Crystal  Symmetry  System  Functional  Remark  Result
tetragonal Rh3Ru  I4/mmm  -  WC  -  density of states N(E) averaged over approximately E_F ± 0.2 eV 1.235 states/eV per atom; Fermi-surface average of v_F 4.820 10⁵ m/s
cubic Ti3Te  Pm-3m  (111) slab, 11.8-Å-thick slab  mBEEF  -  density of states N(E) averaged over approximately E_F ± 0.2 eV 1.039 states/eV per atom
Ag4RuY5  -  (101) thin film, film thickness ~10 Å, plane indexed on the ordered lattice, Cu replacing the outermost Ag atoms  DFT-r2SCAN  -  density of states N(E) averaged over approximately E_F ± 0.2 eV 0.773 states/eV per atom
tetragonal Al5Sc4Ba  P4/mmm  (101) slab, 13.6-Å-thick slab  HSE03  -  density of states N(E) averaged over approximately E_F ± 0.2 eV 0.526 states/eV per atom
orthorhombic Sn2In3Mg  Cmmm  (010) slab, 21.4-Å-thick slab  optB88-vdW  doubtful  density of states N(E) averaged over approximately E_F ± 0.2 eV 0.433 states/eV per atom
tetragonal Ni2CoMoSi5  I-4m2  -  DFT-r2SCAN  -  density of states N(E) averaged over approximately E_F ± 0.2 eV 0.369 states/eV per atom
tetragonal Ru3Nb  I4/mmm  (100) slab, 3.8-Å-thick slab  HSE03  -  density of states N(E) averaged over approximately E_F ± 0.2 eV 1.290 states/eV per atom
VMo2  I4/mmm  (001) surface, 9.2 Å film  DFT-HSE06  -  density of states N(E) averaged over approximately E_F ± 0.2 eV 1.137 states/eV per atom